First-principles data

Calculations on a neutral Ga vacancy (site 1 of 4) in Ga4Al4TeSe7 in P3m1 (48-atom cell, from the pure elements) with r2SCAN+D3(BJ) yield an E_form of 1.60 eV.